DFT results

MS1 gives the (110) surface of Mo8Cr (I4/mmm) (13.1 Å film) (remark: doubtful: it includes the strain energy of another functional's geometry) a surface formation energy of 3.02 J/m^2.
GGA-PBEsol predicts that the rhombohedral Co2FeNi2 (10-11) surface (R-3m) (6.4 Å film) has a surface formation energy of 2.85 J/m^2.
r²SCAN predicts that the cubic CrMo (111) surface (Fd-3m) (13.8 Å film) has a surface formation energy of 3.20 J/m^2.
vdW-DF3-opt2 predicts that the rhombohedral BaInRh2 (11-20) surface (R-3m) (9.2 Å film) (remark: doubtful: it includes the strain energy of another functional's geometry) has a surface formation energy of 1.08 J/m^2.
HSE predicts that the (11-20) surface of Hf4InGaN2 (P-6m2) (8.0 Å film) (remark: doubtful: it includes the strain energy of another functional's geometry) has a surface formation energy of 1.96 J/m^2.
HSE gives the rhombohedral AgAu3Zn4 (11-20) surface (R-3m) (11.0 Å film) (remark: doubtful: it includes the strain energy of another functional's geometry) a surface formation energy of 0.88 J/m^2.
MACE-MPA-0 (machine-learned potential) gives the hexagonal CoCuP2Sr2 (11-20) surface (P-6m2) (7.8 Å film) a surface formation energy of 0.92 J/m^2.
MACE-MPA-0 (machine-learned potential) gives the hexagonal Be2Hf (11-20) surface (P6/mmm) (9.4 Å film) a surface formation energy of 2.11 J/m^2.
r²SCAN gives the monoclinic AgAlCu (010) surface (P2_1/m) (4.4 Å film) a surface formation energy of 1.07 J/m^2.
PBEsol+SOC predicts that the tetragonal BrEuH (100) surface (P4/nmm) (4.1 Å film) has a surface formation energy of 0.41 J/m^2.
HSE predicts that the hexagonal Hf2S (11-20) surface (P6_3/mmc) (5.0 Å film) (remark: doubtful: it includes the strain energy of another functional's geometry) has a surface formation energy of 2.00 J/m^2.
HSE gives the tetragonal AgMg6Rh (100) surface (I4/mmm) (4.6 Å film) (remark: doubtful: it includes the strain energy of another functional's geometry) a surface formation energy of 0.91 J/m^2.